rhombohedral Li3FeF6 (lithium hexafluoroferrate) in R-3 by r2SCAN meta-GGA => highest magnetic moment on any atom 4.02 μB, spontaneous magnetization 0.00 T, magnetic energy difference ΔE = E_other − EFM (lowest-energy other order) -1 meV per magnetic atom
triclinic Li2NiF4 (lithium tetrafluoronickelate(II)) in P1 by HSE06 hybrid DFT => highest magnetic moment on any atom 1.75 μB, spontaneous magnetization 0.20 T, magnetic energy difference ΔE = E_other − EFM (lowest-energy other order) -11 meV per magnetic atom
mottramite (lead copper vanadate hydroxide) by r2SCAN meta-GGA => highest magnetic moment on any atom 0.67 μB, spontaneous magnetization 0.00 T, magnetic energy difference ΔE = E_other − EFM (lowest-energy other order) -7 meV per magnetic atom
tetragonal TiRuO4 in I41md by r2SCAN meta-GGA => highest magnetic moment on any atom 0.96 μB, spontaneous magnetization 0.00 T, spin polarization ratio at the Fermi energy (absolute value) 0.0 %, magnetic energy difference ΔE = E_other − EFM (lowest-energy other order) -128 meV per magnetic atom